Computed values

Crystal & Space group & System & Method & Bulk modulus B$_{0}$ [GPa] \\
\hline
PdNiAuIn & Pmmm, No. 47 & - & PET-OMat-S (machine-learned potential) & 139 \\
ZrSc$_{5}$Ru$_{8}$In$_{2}$ & P2/m, No. 10 & - & GGA-PBEsol & 170 \\
Au$_{7}$Al & Fm-3m, No. 225 & - & PBEsol+D3(BJ)-ATM & 186 \\
TiPtPb & F-43m, No. 216 & on the lattice of HfPtPb & vdW-DF3-opt2 & 92 \\